Computed values

Within PET-OMat-S (machine-learned potential), GaAl<sub>6</sub>Sb<sub>3</sub>As<sub>4</sub> (space group C2/m) is found to have a volume of 21.1 Å³ per atom.
Within PET-OMat-S (machine-learned potential), Ni<sub>2</sub>CuGa (space group I4/mmm) is found to have an elastic constant C44 of 105.1 GPa, a Poisson's ratio (Hill average) of 0.318, a longitudinal speed of sound in a polycrystal of 5.402 km/s, a transverse speed of sound in a polycrystal of 2.792 km/s and an elastic Debye temperature of 410.1 K.
V<sub>3</sub>Nb<sub>5</sub> (space group P4/mmm) was studied in DFT-PBEsol, where its volume equals 15.8 Å³ per atom.
Within r²SCAN+rVV10, TaNi<sub>2</sub>Ag (space group P4/mmm) is found to have a volume of 14.0 Å³ per atom.
Within DD-RSH-CAM, sodium metagallate (space group R-3m) (under biaxial strain of +1% in the (0001) plane) is found to have a theoretical band gap of 6.75 eV.
Within DFT (r2SCAN), Mn<sub>6</sub>Mo<sub>2</sub>W (space group Fmmm) (remark: doubtful) is found to have a mean distance from W to its 14 nearest neighbours of 2.823 Å.
Within DFT-PBEsol, Cd<sub>2</sub>Zn<sub>2</sub>SSe<sub>3</sub> (space group P3m1) (remark: doubtful) is found to have a static dielectric constant of 10.3.
MgPd<sub>3</sub>Cu<sub>2</sub> (space group P-3m1) was studied in DFT (r2SCAN), where its lattice constant a equals 4.279 Å, its lattice constant c equals 5.238 Å, its density equals 9.411 g/cm³ and its mean distance to the nearest neighbour equals 2.588 Å.
CsVOBrCl<sub>3</sub> (space group P1) was studied in DFT (r2SCAN), where its density equals 3.148 g/cm³, its mean distance to the nearest neighbour equals 2.271 Å, its lattice constant a equals 5.429 Å, its lattice constant b equals 6.294 Å, its lattice constant c equals 7.038 Å and its mean distance from Cl to its nearest neighbour equals 2.275 Å.
Within PET-OMat-S+D3(BJ) (machine-learned potential), InAlP2 (space group P-4m2) (+2% biaxial strain in the (001) plane) is found to have a volume of 23.1 Å³ per atom.
Within DFT-PBEsol, Hg2GeTe4 (space group I-4) is found to have a shear modulus (Hill average) of 15.91 GPa, a Young's modulus (Hill average) of 40.91 GPa, an elastic constant C11 of 48.85 GPa, an elastic constant C12 of 30.33 GPa, an elastic constant C13 of 22.96 GPa and an elastic constant C33 of 40.06 GPa.
Ca2SnSiAs4 (space group I-4) was studied in PET-OMAD-S (machine-learned potential) (remark: without LO-TO splitting), where its highest zone-center phonon equals 407 cm⁻¹.